First-principles data

When the carbon interstitial (C_i) in the vicinity of the SiO<sub>2</sub>–4H-SiC(11-20) interface (0.7 Å into 4H-SiC from interface 2, bonded to 1 C + 3 Si at charge +2 and to 1 C + 3 Si at charge -2) is calculated with HSE06 hybrid DFT (remark: one site in one model; its depth differs with its charge; this method missed its lab check), the isotropic hyperfine constant a<sub>iso</sub> for C-13 on the atom carrying the most spin, charge state +1 is 86.9 MHz.
When the carbon interstitial (C_i) in the vicinity of the Al<sub>2</sub>O<sub>3</sub>–4H-SiC(0001) interface (Al<sub>2</sub>O<sub>3</sub>/4H-SiC interface 2 (C face, (000-1)), 5.4 Å into the 4H-SiC, bonded to 1 C and 2 Si for q = +2, to 4 Si for q = -2) is calculated with HSE06 hybrid DFT (remark: one site in one model; this method missed its lab check), the isotropic hyperfine constant a<sub>iso</sub> for C-13 on the atom carrying the most spin, charge state +1 is 48.1 MHz.